r2SCAN with HSE06 band edges run on BaBi/a-SiO₂ interface (remark: a learned potential made the glass; doubtful) finished: Schottky barrier to the valence band = 6.17 eV
r2SCAN with HSE06 band edges run on Cu on amorphous HfO2 (remark: a learned potential made the glass; doubtful) finished: Schottky barrier to the valence band = 3.82 eV
r2SCAN with hybrid band edges run on a-Al₀.₇Ba₀.₃O₀.₈₂N₀.₃₅/GaN interface (remark: a learned potential made the glass) finished: valence band offset of GaN with respect to Al₀.₇Ba₀.₃O₀.₈₂N₀.₃₅ = -0.349 eV
r2SCAN+rVV10 with HSE06 band edges run on Fddd TiGe2(010) on Fm-3m PbS(111) (remark: this method failed a lab check: a barrier's change between two metals on one substrate) finished: Schottky barrier to the valence band = 0.00733 eV
r2SCAN with HSE06 band edges run on Ti3Pt on amorphous Al2O3 (remark: a learned potential made the glass; doubtful) finished: Schottky barrier to the valence band = 4.56 eV
r2SCAN with HSE06 band edges run on AlIr/a-ZrO₂ interface (remark: a learned potential made the glass; doubtful) finished: Schottky barrier to the valence band = 3.81 eV
r2SCAN with hybrid band edges run on amorphous Al0.5Mg0.5O0.76N0.33 on GaN (remark: a learned potential made the glass) finished: valence band offset of GaN with respect to Al₀.₅Mg₀.₅O₀.₇₆N₀.₃₃ = 0.280 eV
r2SCAN with HSE06 band edges run on Sc₃Pt/a-ZrO₂ interface (remark: a learned potential made the glass; doubtful) finished: Schottky barrier to the valence band = 4.30 eV
r2SCAN with hybrid band edges run on a-Al₀.₅Si₀.₅O₁.₀₇N₀.₄₆/4H-SiC interface (remark: a learned potential made the glass) finished: valence band offset of 4H-SiC with respect to Al₀.₅Si₀.₅O₁.₀₇N₀.₄₆ = 1.77 eV
r2SCAN with HSE06 band edges run on AlRh/a-HfO₂ interface (remark: a learned potential made the glass; doubtful) finished: Schottky barrier to the valence band = 3.88 eV
r2SCAN with HSE06 band edges run on PtW/a-ZrO₂ interface (remark: a learned potential made the glass; doubtful) finished: Schottky barrier to the valence band = 3.50 eV
r2SCAN with hybrid band edges run on amorphous Al2Si2O7 on 4H-SiC (remark: a learned potential made the glass) finished: valence band offset of 4H-SiC with respect to Al₂Si₂O₇ = 3.54 eV
r2SCAN with HSE06 band edges run on Pt3Be on amorphous HfO2 (remark: a learned potential made the glass; doubtful) finished: Schottky barrier to the valence band = 3.06 eV
r2SCAN with hybrid band edges run on a-Zr₀.₆Al₀.₄O₁.₈/4H-SiC interface (remark: a learned potential made the glass) finished: valence band offset of 4H-SiC with respect to Zr₀.₆Al₀.₄O₁.₈ = 2.44 eV
r2SCAN with HSE06 band edges run on Al3Tl on amorphous SiO2 (remark: a learned potential made the glass; doubtful) finished: Schottky barrier to the valence band = 5.40 eV
r2SCAN with HSE06 band edges run on Pt3Cu on amorphous HfO2 (remark: a learned potential made the glass; doubtful) finished: Schottky barrier to the valence band = 2.97 eV
r2SCAN with HSE06 band edges run on Pt₃Cu/a-Al₂O₃ interface (remark: a learned potential made the glass; doubtful) finished: Schottky barrier to the valence band = 3.14 eV
r2SCAN with hybrid band edges run on a-Y₀.₈Al₀.₂O₀.₉₁N₀.₃₉/4H-SiC interface (remark: a learned potential made the glass) finished: valence band offset of 4H-SiC with respect to Y₀.₈Al₀.₂O₀.₉₁N₀.₃₉ = 0.912 eV
r2SCAN with HSE06 band edges run on Sb₃Ti/a-HfO₂ interface (remark: a learned potential made the glass; doubtful) finished: Schottky barrier to the valence band = 3.60 eV
r2SCAN with HSE06 band edges run on BePt on amorphous ZrO2 (remark: a learned potential made the glass; doubtful) finished: Schottky barrier to the valence band = 3.75 eV
r2SCAN with HSE06 band edges run on PtTi on amorphous HfO2 (remark: a learned potential made the glass; doubtful) finished: Schottky barrier to the valence band = 4.09 eV
r2SCAN with HSE06 band edges run on LaRh/a-HfO₂ interface (remark: a learned potential made the glass; doubtful) finished: Schottky barrier to the valence band = 4.44 eV
r2SCAN with HSE06 band edges run on BaY/a-ZrO₂ interface (remark: a learned potential made the glass; doubtful) finished: Schottky barrier to the valence band = 4.42 eV
r2SCAN with HSE06 band edges run on Pt₃Ni/a-SiO₂ interface (remark: a learned potential made the glass; doubtful) finished: Schottky barrier to the valence band = 4.25 eV
r2SCAN+rVV10 with HSE06 band edges run on monolayer PbI2 on Tl(10-10) (remark: this method failed a lab check: a barrier's change between two contacts, against spectra) finished: Schottky barrier to the valence band = 2.97 eV
r2SCAN+rVV10 with HSE06 band edges run on ML PbI₂ on a TiN(100) electrode (remark: this method failed a lab check: a barrier's change between two contacts, against spectra) finished: Schottky barrier to the valence band = 3.19 eV
r2SCAN with HSE06 band edges run on CoLa/a-HfO₂ interface (remark: a learned potential made the glass; doubtful) finished: Schottky barrier to the valence band = 4.56 eV
r2SCAN+rVV10 with HSE06 band edges run on α-Al(111)/hexagonal InN(0001)B contact, lattice match 4 (remark: this method failed a lab check: a barrier's change between two metals on one substrate) finished: Schottky barrier to the valence band = 1.52 eV
r2SCAN with HSE06 band edges run on Pd₃Al/a-Al₂O₃ interface (remark: a learned potential made the glass; doubtful) finished: Schottky barrier to the valence band = 3.66 eV
r2SCAN with HSE06 band edges run on CaMg/a-HfO₂ interface (remark: a learned potential made the glass; doubtful) finished: Schottky barrier to the valence band = 4.58 eV
r2SCAN with hybrid band edges run on a-Al₀.₉Y₀.₁O₁.₅/4H-SiC interface (remark: a learned potential made the glass) finished: valence band offset of 4H-SiC with respect to Al₀.₉Y₀.₁O₁.₅ = 2.98 eV
r2SCAN with HSE06 band edges run on HfY/a-HfO₂ interface (remark: a learned potential made the glass; doubtful) finished: Schottky barrier to the valence band = 4.57 eV